First-principles data

Compound  Space group  Theory  Remark  Heat of formation [eV/atom]
Ta2Cr3Mn  Cmmm  r2SCAN  doubtful: a missing or small moment may come from starting with too little spin, or none  0.26
Ag7CuAu  Cm  r2SCAN  -  0.01
intermetallic IrCo  R-3m, rhombohedral  HSE06  doubtful: it includes the strain energy of another functional's geometry  0.00
AgCu2GaS4 (silver copper gallium sulfide)  Pmn21, orthorhombic  HSE06  doubtful: it includes the strain energy of another functional's geometry  -0.32
intermetallic MnFeCoPd8  Cm, monoclinic  PBEsol  doubtful  -0.07
MgHgZnS3 (magnesium mercury zinc sulfide)  Imm2, orthorhombic  SCAN  doubtful: it includes the strain energy of another functional's geometry  -0.91
Ag2SiTe3  Cmc21, orthorhombic  PBEsol  -  -0.02
Ta2CrSe6 (tantalum chromium selenide)  C2/m, monoclinic  rVV10  -  -0.64
intermetallic FePd6Au5  Cmmm, orthorhombic  SevenNet-0 (machine-learned potential)  -  -0.08
MgSn3PbSe5 (magnesium tin lead selenide)  Cm, monoclinic  r2SCAN+rVV10  doubtful: it includes the strain energy of another functional's geometry  -0.67
SrHfB2C2  P-3m1, trigonal  PBEsol  -  -0.23
Ti6C2N  P42/mnm  PBEsol  -  -0.97
Ta4InSe4S4  F-43m, cubic  PET-MAD-S 1.6 (machine-learned potential)  -  -1.03
NbRh5  Cmmm  LDA  doubtful: it includes the strain energy of another functional's geometry  -0.34
Cs3Ag2Cl3I2  I4/mmm, tetragonal  r2SCAN  -  -1.45
Sb4SeSTe4  Pm  r2SCAN+D3(BJ)  -  -0.16